Calculated properties

La-doped tetragonal (P42/nmc) Hf₀.₂₅Zr₀.₇₅O₂ with La on 12.5% of cation sites and compensating vacancies on 3.12% of O sites, cell and ions relaxed to zero stress, single Zr₂₁Hf₇La₄O₆₂ SQS cell
functional: r²SCAN+rVV10
remark: this method missed its lab check; the polar phase is strongly distorted; the tetragonal cell is distorted, and is tetragonal only on average
ΔE relative to the polar Pca2_1 phase: -32.6 meV per formula unit

hydroxylated α-cristobalite SiO₂(101) (single silanols, 4.9 OH/nm²), reaction O-H* + In(NMe2)3 → O-In(NMe2)2* + HNMe2 (first ligand exchange), calculated in a cell of 1.63 square nanometers
functional: r²SCAN+rVV10
remark: not checked against measurements; other bonds change too
final-state energy with the by-product desorbed, referenced to the isolated reactants: -2.55 eV
E(adsorbed products before desorption) − E(separated reactants): -3.55 eV
energy cost of releasing the product molecule from the surface into the gas phase: 1.00 eV

V_Ga + 2 H near the Al₂O₃/GaN(0001) interface, Ga-face GaN(0001)/Al₂O₃, interface no. 1, 0.8 Å on the GaN side
functional: r2SCAN
remark: one site in one model; the defect moves or rebonds away from this site; includes a wider rearrangement of the stack; a broken-symmetry spin state; not checked against measurements
EB (positive = exothermic binding) from 2 atomic H, same charge +1 on both sides of the reaction: 8.20 eV

amorphous gallium zinc oxide with an atomic Ga:Zn ratio of 5:1, Ga atom (bonded to 4 O; to 5 O without the defect; 2.15 Å from the defect) at an O vacancy (charge +2; the missing O was bonded to 3 Ga; nearest metals Ga at 2.0 Å, Ga at 2.1 Å, Ga at 2.7 Å, Ga at 2.7 Å and Zn at 3.2 Å)
functional: HSE06 on r²SCAN geometries
remark: such values missed their lab check; a learned potential made the glass
⁷¹Ga quadrupolar coupling constant C_Q: 14.6 MHz

reactant complex of the gas-phase oxygen transfer Cu(hfac) + N2O → CuO(hfac) + N2, singlet; hfac: hexafluoroacetylacetonate
functional: r²SCAN-D4//ωB97X-D3(BJ)
remark: not checked against measurements
ΔH_298 with respect to the isolated reactants: -102.6 kJ/mol

Al₆Re (Cmcm), Oᵢ–V_Al complex, Al vacancy, Wyckoff position 8f
functional: LAK + defect scattering theory
remark: not checked against measurements; only the initial slope, as a whole at.% may add far less; only metastable, as the same atoms are lower as a pair
direction-averaged residual resistivity per atomic percent in the dilute limit: 67.1 μΩ cm per at.%

HfO₂ (polar orthorhombic Pca2₁) doped with Tm on 6.25% of the cation sublattice and charge-balanced by vacancies on 1.56% of O sites, zero external stress, single Hf₃₀Tm₂O₆₃ SQS cell, concerted ferroelectric switching via tetragonal geometry
functional: PBEsol
remark: the same calculation in r2SCAN+rVV10 missed its lab check; the tetragonal structure is distorted; real films switch at far lower fields
theoretical intrinsic coercivity from the steepest slope of the polarization-reversal path, forward: 15.9 MV/cm
intrinsic coercive field from max. dE/dP along the path, backward switching: 12.5 MV/cm

C2H5 adsorbed on Ir(111) precovered with 7.8 CO per nm², 1.03 nm² cell
functional: rev-vdW-DF2
remark: the layer rearranges into a higher form than its reference, and a lower one may exist
minimum adsorbate–surface C–Ir distance: 2.15 angstrom
largest C-H bond length inside the adsorbate: 1.12 angstrom
d(C–C) in the adsorbate: 1.51 angstrom

amorphous Ga2O3, O atom (bonded to 3 Ga; 3.72 Å from the defect) at an O vacancy (charge +2; the missing O was bonded to 3 Ga; nearest metals Ga at 1.9 Å, Ga at 1.9 Å, Ga at 2.0 Å, Ga at 3.1 Å and Ga at 3.2 Å)
functional: LAK on r²SCAN geometries
remark: such values missed their lab check; a learned potential made the glass
NQCC C_Q for ¹⁷O: 3.92 MHz

V_N + 2H defect close to the Si₂N₂O/Si(001) interface, Si side of interface 1, d = 0.2 Å
functional: r2SCAN
remark: one site in one model; not checked against measurements
EB (positive = exothermic binding) from 2 atomic H, same charge 0 on both sides of the reaction: 5.04 eV
EB (positive = exothermic binding) from 2 atomic H, same charge -1 on both sides of the reaction: 4.80 eV
binding energy relative to 2 free H atoms (positive if bound), Fermi level at the CBM of Si: 4.81 eV

α-Al₂O₃ with a hydroxylated (11̄02) facet carrying terminal OH at 4.1 nm⁻² and bridged OH at 4.1 nm⁻², surface O atom (bonded to 3 Al, and to Hf of the adsorbate; 1.3 Å below the adsorbate-free surface's top heavy atom) beside intact adsorbed HfCl4, 0.82 nm⁻² coverage
functional: HSE06 ΔSCF on r²SCAN+rVV10 geometries
remark: its lab check passed, but had no case like this; a bond of the surface opens
O 1s core ionization energy (relative to the vacuum level of the surface with no adsorbate, calibrated using one experimental peak): 535.22 eV
ΔBE(O 1s) vs. the substrate peak: -0.53 eV

reaction Co(Me-amd)2(g) + 3/2 chd(g) → Co(s) + 13/2 C2H4(g) + 4 HCN(g), Me-amd: N,N'-dimethylacetamidinate, chd: 1,3-cyclohexadiene
functional: optB88-vdW//rev-vdW-DF2
remark: this method missed its lab check, putting depositions too far uphill
ΔE_rxn (electronic): 7.32 eV
reaction free energy ΔG(T = 200 °C, pi = 1 bar for each gas): 0.54 eV
reaction free energy ΔG(T = 300 °C, pi = 1 bar for each gas): -0.71 eV
reaction free energy ΔG(T = 400 °C, pi = 1 bar for each gas): -1.95 eV